Relaxed structures from a DFT study of a free-standing (101) film of 6 cation layers cut from anatase (I41/amd) TiO2; 2×1 cell, bare, doped with 1 Si for Ti per 39 Å² cell

They can include metastable forms, forms that only their symmetry keeps from distorting, and reference structures, such as a clean host or a free molecule. Many lattices were held, and may come from another functional. Learned potentials proposed many of the starting structures, and made any amorphous part.

A film (48 O, 1 Si and 23 Ti atoms), relaxed in r2SCAN+rVV10:
72
Lattice="7.5494 0 0 1.8873 5.1251 0 0 0 33.8" pbc="T T F"
O 3.783 3.195 7.007
O 7.558 3.195 7.009
O 3.783 0.179 7.66
O 7.558 0.179 7.66
Ti 3.783 4.793 7.874
Ti 7.558 4.793 7.875
O 1.895 1.632 8.411
O 5.67 1.632 8.411
Ti 3.783 2.015 8.421
Ti 7.557 2.016 8.423
O 3.782 3.854 9.379
O 7.558 3.854 9.38
O 3.783 1.606 10.463
O 7.558 1.606 10.465
Ti 3.782 3.356 11.31
Ti 7.557 3.353 11.312
O 1.895 3.76 11.39
O 5.67 3.76 11.389
O 1.895 0.129 11.939
O 5.67 0.129 11.939
Ti 3.783 0.501 12.022
Ti 7.557 0.501 12.027
O 3.782 2.31 12.848
O 7.557 2.31 12.85
O 3.783 0.119 13.98
O 7.557 0.118 13.984
Ti 3.781 1.919 14.776
Ti 7.558 1.914 14.781
O 1.895 2.304 14.884
O 5.67 2.304 14.882
O 3.782 3.788 15.444
O 7.557 3.788 15.446
Ti 5.67 4.166 15.547
Ti 1.894 4.166 15.559
O 3.78 0.856 16.341
O 7.558 0.855 16.346
O 1.896 3.795 17.491
O 5.668 3.797 17.482
Ti 3.78 0.49 18.271
Ti 7.558 0.477 18.281
O 1.894 0.859 18.391
O 5.67 0.865 18.381
O 3.782 2.347 18.945
O 7.557 2.346 18.947
Ti 5.672 2.734 19.039
Ti 1.892 2.73 19.069
O 5.676 4.536 19.842
O 1.888 4.531 19.855
O 1.894 2.345 20.991
O 5.669 2.351 20.972
Ti 1.89 4.118 21.808
Ti 5.674 4.162 21.785
O 3.778 4.498 21.893
O 7.561 4.513 21.9
O 3.789 0.892 22.407
O 7.549 0.886 22.4
Ti 1.885 1.25 22.547
Ti 5.678 1.295 22.495
O 1.879 3.017 23.398
O 5.685 3.065 23.362
O 1.876 0.745 24.394
O 5.687 0.872 24.432
Ti 1.884 2.617 25.399
Ti 5.695 2.749 25.371
O 7.568 3.108 25.544
O 3.77 3.251 25.466
Si 3.752 4.959 25.782
Ti 7.583 5.091 25.938
O 1.986 4.592 26.039
O 5.578 4.613 25.987
O 1.912 1.287 26.663
O 5.636 1.552 26.793

A film (48 O, 1 Si and 23 Ti atoms), relaxed in r2SCAN+rVV10:
72
Lattice="7.5494 0 0 1.8873 5.1251 0 0 0 33.8" pbc="T T F"
O 3.767 3.189 7.012
O 7.541 3.19 7.01
O 3.767 0.174 7.663
O 7.541 0.174 7.662
Ti 3.767 4.788 7.877
Ti 7.541 4.788 7.877
O 1.879 1.627 8.414
O 5.654 1.626 8.414
Ti 3.767 2.01 8.427
Ti 7.542 2.011 8.424
O 3.766 3.85 9.383
O 7.541 3.849 9.381
O 3.766 1.602 10.469
O 7.542 1.602 10.467
Ti 3.766 3.349 11.314
Ti 7.54 3.352 11.313
O 1.879 3.757 11.392
O 5.653 3.757 11.393
O 1.879 0.125 11.944
O 5.653 0.125 11.94
Ti 3.766 0.496 12.032
Ti 7.541 0.497 12.025
O 3.766 2.306 12.853
O 7.539 2.307 12.852
O 3.768 0.115 13.988
O 7.538 0.116 13.982
Ti 3.767 1.91 14.781
Ti 7.54 1.918 14.779
O 1.879 2.302 14.884
O 5.653 2.301 14.889
O 3.766 3.786 15.443
O 7.54 3.784 15.454
Ti 1.88 4.164 15.549
Ti 5.651 4.161 15.568
O 7.543 0.853 16.343
O 3.767 0.854 16.35
O 1.89 3.797 17.485
O 5.639 3.793 17.496
Ti 3.771 0.478 18.28
Ti 7.539 0.493 18.27
O 1.882 0.863 18.392
O 5.654 0.865 18.384
O 7.54 2.35 18.926
O 3.768 2.343 18.977
Ti 1.881 2.734 19.041
Ti 5.655 2.729 19.083
O 1.866 4.543 19.847
O 5.684 4.531 19.85
O 5.69 2.35 21.012
O 1.828 2.358 20.966
Ti 5.664 4.142 21.802
Ti 1.888 4.171 21.785
O 3.775 4.55 21.824
O 7.554 4.51 21.954
O 3.774 0.907 22.373
O 7.544 0.893 22.463
Ti 1.906 1.289 22.473
Ti 5.656 1.285 22.597
O 2.04 3.04 23.348
O 5.58 3.097 23.398
O 1.892 0.753 24.406
O 5.544 0.847 24.458
O 7.606 2.586 25.124
Ti 1.804 2.587 25.292
Ti 5.751 2.803 25.401
O 3.793 3.278 25.651
Si 5.658 0.179 25.939
Ti 3.356 5.052 25.922
O 9.041 4.543 26.019
O 6.219 4.426 26.225
O 1.894 1.425 26.79
O 5.715 1.56 26.783

A film (48 O, 1 Si and 23 Ti atoms), relaxed in r2SCAN+rVV10:
72
Lattice="7.5494 0 0 1.8873 5.1251 0 0 0 33.8" pbc="T T F"
O 3.785 3.146 7.011
O 7.558 3.146 7.012
O 3.784 0.132 7.663
O 7.558 0.132 7.662
Ti 3.783 4.745 7.874
Ti 7.558 4.745 7.875
O 1.896 1.584 8.414
O 5.671 1.584 8.416
Ti 3.784 1.967 8.427
Ti 7.559 1.967 8.428
O 3.783 3.81 9.381
O 7.56 3.809 9.382
O 3.784 1.565 10.467
O 7.561 1.564 10.471
Ti 3.786 3.315 11.311
Ti 7.56 3.314 11.31
O 1.897 3.721 11.394
O 5.673 3.721 11.391
O 1.897 0.088 11.947
O 5.673 0.089 11.941
Ti 3.785 0.46 12.031
Ti 7.559 0.458 12.035
O 3.785 2.273 12.85
O 7.56 2.274 12.855
O 3.792 0.088 13.985
O 7.553 0.086 13.993
Ti 3.785 1.888 14.778
Ti 7.56 1.89 14.775
O 1.896 2.28 14.884
O 5.674 2.276 14.889
O 3.784 3.76 15.439
O 7.561 3.757 15.466
Ti 1.9 4.131 15.573
Ti 5.671 4.137 15.561
O 3.77 0.837 16.344
O 7.576 0.829 16.35
O 1.924 3.779 17.516
O 5.65 3.78 17.479
Ti 3.788 0.473 18.279
Ti 7.559 0.476 18.26
O 1.898 0.846 18.428
O 5.674 0.86 18.353
O 7.567 2.337 18.921
O 3.783 2.327 18.993
Ti 1.893 2.709 19.103
Ti 5.676 2.718 19.052
O 5.721 4.515 19.822
O 1.843 4.545 19.877
O 5.75 2.336 20.962
O 1.848 2.378 21.04
Ti 5.686 4.147 21.786
Ti 1.901 4.158 21.757
O 3.769 4.496 21.78
O 7.574 4.496 21.952
O 3.799 0.915 22.263
O 7.559 0.862 22.511
Ti 5.659 1.299 22.513
Ti 1.9 1.222 22.584
O 5.634 3.071 23.331
O 1.924 2.922 23.584
O 2.121 0.352 24.197
O 5.502 0.884 24.43
Si 1.876 2.997 25.295
O 7.589 3.177 25.317
Ti 5.613 2.714 25.398
O 3.726 3.077 25.439
Ti 3.828 5.093 25.855
Ti 7.484 5.051 25.917
O 1.892 4.548 25.976
O 5.658 4.521 26.243
O 1.814 1.717 26.344
O 5.745 1.537 26.789

A film (48 O, 1 Si and 23 Ti atoms), relaxed in r2SCAN+rVV10:
72
Lattice="7.5494 0 0 1.8873 5.1251 0 0 0 33.8" pbc="T T F"
O 3.777 3.14 7.025
O 7.552 3.142 7.022
O 3.777 0.127 7.675
O 7.552 0.127 7.674
Ti 3.777 4.74 7.888
Ti 7.551 4.741 7.886
O 1.89 1.579 8.427
O 5.664 1.579 8.426
Ti 3.777 1.962 8.442
Ti 7.552 1.962 8.437
O 3.778 3.804 9.394
O 7.55 3.804 9.392
O 3.777 1.557 10.484
O 7.552 1.558 10.477
Ti 3.777 3.303 11.322
Ti 7.551 3.31 11.32
O 1.89 3.713 11.401
O 5.664 3.713 11.407
O 1.89 0.082 11.955
O 5.664 0.081 11.953
Ti 7.553 0.452 12.037
Ti 3.776 0.448 12.055
O 3.777 2.266 12.867
O 7.551 2.266 12.859
O 3.777 0.078 14.007
O 7.55 0.078 13.991
Ti 3.776 1.87 14.784
Ti 7.551 1.885 14.781
O 1.891 2.265 14.896
O 5.662 2.265 14.901
O 3.776 3.749 15.457
O 7.551 3.746 15.462
Ti 1.892 4.127 15.561
Ti 5.66 4.11 15.603
O 7.548 0.826 16.345
O 3.782 0.82 16.369
O 1.899 3.779 17.492
O 5.65 3.761 17.519
Ti 3.772 0.435 18.265
Ti 7.558 0.485 18.268
O 1.898 0.846 18.392
O 5.656 0.818 18.416
O 7.553 2.329 18.93
O 3.772 2.309 18.971
Ti 5.653 2.65 19.147
Ti 1.898 2.721 19.05
O 1.915 4.554 19.843
O 5.649 4.474 19.887
O 5.678 2.268 21.018
O 1.856 2.424 20.968
Ti 5.67 4.223 21.781
Ti 1.895 4.288 21.787
O 3.79 4.643 21.914
O 7.544 4.76 21.892
O 3.846 1.005 22.425
O 7.483 1.016 22.415
Si 5.667 1.316 22.487
Ti 1.912 1.407 22.491
O 5.67 2.934 23.241
O 1.89 3.142 23.33
O 5.673 0.808 24.218
O 1.87 0.871 24.404
Ti 5.657 2.679 25.25
O 7.554 3.042 25.332
O 3.773 3.062 25.347
Ti 1.895 2.676 25.368
Ti 7.554 5.009 25.747
Ti 3.772 5.028 25.884
O 5.67 4.517 25.984
O 1.881 4.523 26.071
O 5.649 1.464 26.629
O 1.908 1.483 26.778

A film (48 O, 1 Si and 23 Ti atoms), relaxed in r2SCAN+rVV10:
72
Lattice="7.5494 0 0 1.8873 5.1251 0 0 0 33.7" pbc="T T F"
O 3.776 3.199 7.007
O 7.552 3.2 7.004
O 3.776 0.182 7.661
O 7.551 0.182 7.661
Ti 3.777 4.796 7.876
Ti 7.55 4.797 7.871
O 1.889 1.636 8.407
O 5.663 1.636 8.406
Ti 3.776 2.02 8.42
Ti 7.551 2.019 8.418
O 3.776 3.855 9.379
O 7.549 3.858 9.376
O 3.775 1.608 10.461
O 7.55 1.61 10.455
Ti 3.776 3.356 11.315
Ti 7.546 3.36 11.306
O 1.887 3.762 11.385
O 5.661 3.763 11.387
O 1.888 0.132 11.933
O 5.661 0.132 11.932
Ti 3.774 0.509 12.017
Ti 7.55 0.504 12.009
O 3.777 2.308 12.848
O 7.544 2.312 12.841
O 3.771 0.115 13.982
O 7.551 0.118 13.961
Ti 3.781 1.911 14.795
Ti 7.54 1.919 14.768
O 1.886 2.3 14.87
O 5.66 2.304 14.882
O 3.778 3.787 15.446
O 7.542 3.787 15.428
Ti 1.885 4.159 15.514
Ti 5.661 4.186 15.548
O 3.787 0.849 16.347
O 7.531 0.847 16.325
O 1.873 3.771 17.433
O 5.671 3.802 17.518
Ti 7.55 0.454 18.246
Ti 3.767 0.441 18.335
O 1.883 0.82 18.349
O 5.661 0.838 18.418
O 3.773 2.329 18.908
O 7.546 2.316 18.91
Ti 1.884 2.702 18.979
Ti 5.661 2.694 19.033
O 1.891 4.473 19.785
O 5.653 4.551 19.923
O 1.889 2.254 20.899
O 5.646 2.474 20.973
Ti 1.851 4.039 21.729
Si 5.653 4.105 21.709
O 3.843 4.402 21.784
O 7.471 4.403 21.776
O 3.782 0.663 22.292
O 7.528 0.778 22.279
Ti 1.887 1.145 22.394
Ti 5.645 1.221 22.397
O 5.638 3.106 23.195
O 1.912 2.967 23.256
O 1.848 0.787 24.33
O 5.678 0.876 24.283
Ti 5.668 2.734 25.189
Ti 1.874 2.669 25.275
O 3.764 3.064 25.309
O 7.551 3.082 25.254
Ti 3.756 5.011 25.85
Ti 7.553 5.066 25.818
O 5.669 4.54 26
O 1.868 4.508 26.052
O 5.672 1.53 26.64
O 1.87 1.496 26.696

A film (48 O, 1 Si and 23 Ti atoms), relaxed in r2SCAN+rVV10:
72
Lattice="7.5494 0 0 1.8873 5.1251 0 0 0 33.7" pbc="T T F"
O 3.757 3.197 7.041
O 7.55 3.198 7.003
O 3.764 0.177 7.683
O 7.544 0.172 7.685
Ti 3.776 4.794 7.922
Ti 7.533 4.79 7.879
O 1.884 1.632 8.441
O 5.649 1.631 8.407
Ti 3.769 2.029 8.447
Ti 7.539 2.007 8.411
O 3.796 3.841 9.416
O 7.512 3.846 9.38
O 7.527 1.584 10.426
O 3.78 1.608 10.526
Ti 7.543 3.33 11.296
Ti 3.764 3.317 11.387
O 1.877 3.721 11.365
O 5.656 3.732 11.459
O 1.88 0.111 11.923
O 5.653 0.1 11.92
Ti 3.767 0.465 12.045
Ti 7.541 0.469 11.968
O 7.556 2.25 12.802
O 3.754 2.328 12.956
O 7.538 0.032 13.914
O 3.759 0.245 14
Ti 7.523 1.814 14.713
Si 3.76 1.887 14.706
O 1.946 2.179 14.797
O 5.581 2.194 14.788
O 3.771 3.562 15.308
O 7.525 3.674 15.314
Ti 1.878 4.032 15.453
Ti 5.641 4.086 15.452
O 7.572 0.774 16.25
O 3.749 0.939 16.2
O 5.657 3.853 17.332
O 1.859 3.771 17.377
Ti 3.777 0.564 18.069
Ti 7.531 0.49 18.171
O 5.656 0.893 18.249
O 1.876 0.875 18.293
O 3.773 2.387 18.805
O 7.531 2.361 18.822
Ti 1.871 2.728 18.947
Ti 5.657 2.781 18.948
O 1.867 4.543 19.731
O 5.668 4.558 19.706
O 5.649 2.366 20.841
O 1.881 2.364 20.866
Ti 5.659 4.197 21.642
Ti 1.875 4.18 21.687
O 7.542 4.55 21.768
O 3.766 4.555 21.761
O 3.768 0.922 22.308
O 7.539 0.922 22.317
Ti 1.879 1.318 22.403
Ti 5.654 1.338 22.4
O 1.881 3.076 23.245
O 5.653 3.075 23.227
O 1.881 0.829 24.328
O 5.652 0.829 24.321
Ti 1.88 2.674 25.282
Ti 5.655 2.674 25.268
O 3.767 3.056 25.293
O 7.542 3.055 25.29
Ti 3.767 5.019 25.834
Ti 7.541 5.022 25.83
O 1.879 4.508 26.044
O 5.655 4.508 26.039
O 1.879 1.493 26.697
O 5.655 1.496 26.688

A film (48 O, 1 Si and 23 Ti atoms), relaxed in r2SCAN+rVV10:
72
Lattice="7.5494 0 0 1.8873 5.1251 0 0 0 33.7" pbc="T T F"
O 3.783 3.196 7.005
O 7.553 3.195 7.015
O 3.782 0.176 7.668
O 7.555 0.177 7.667
Ti 3.779 4.792 7.875
Ti 7.558 4.791 7.889
O 1.892 1.632 8.408
O 5.669 1.631 8.414
Ti 3.781 2.013 8.417
Ti 7.556 2.018 8.425
O 7.56 3.846 9.389
O 3.775 3.852 9.378
O 3.781 1.602 10.45
O 7.555 1.598 10.475
Ti 7.562 3.348 11.336
Ti 3.772 3.353 11.306
O 1.893 3.757 11.399
O 5.667 3.751 11.385
O 1.888 0.123 11.931
O 5.672 0.125 11.947
Ti 3.779 0.49 11.996
Ti 7.557 0.516 12.028
O 3.763 2.296 12.836
O 7.571 2.298 12.864
O 3.77 0.09 13.935
O 7.565 0.119 14.026
Ti 3.784 1.884 14.753
Ti 7.553 1.871 14.844
O 1.895 2.274 14.928
O 5.667 2.259 14.852
O 3.779 3.755 15.411
O 7.557 3.765 15.416
Ti 1.894 4.126 15.548
Ti 5.667 4.128 15.487
O 3.791 0.793 16.286
O 7.547 0.869 16.432
O 5.667 3.705 17.409
O 1.888 3.92 17.493
Ti 3.766 0.374 18.204
Si 7.552 0.441 18.193
O 1.822 0.747 18.277
O 5.739 0.732 18.286
O 7.563 2.117 18.793
O 3.768 2.227 18.803
Ti 1.883 2.645 18.935
Ti 5.672 2.59 18.939
O 5.699 4.448 19.743
O 1.88 4.607 19.693
O 1.899 2.396 20.815
O 5.652 2.315 20.859
Ti 1.908 4.233 21.582
Ti 5.659 4.155 21.686
O 3.786 4.547 21.744
O 7.555 4.537 21.786
O 3.772 0.906 22.304
O 7.565 0.932 22.286
Ti 5.662 1.29 22.406
Ti 1.9 1.353 22.403
O 1.908 3.068 23.212
O 5.66 3.055 23.239
O 1.891 0.818 24.3
O 5.671 0.817 24.329
Ti 1.896 2.674 25.241
Ti 5.668 2.665 25.278
O 3.783 3.047 25.283
O 7.556 3.051 25.279
Ti 3.781 5.018 25.818
Ti 7.557 5.009 25.835
O 1.896 4.501 26.027
O 5.667 4.5 26.039
O 1.894 1.491 26.667
O 5.671 1.486 26.695
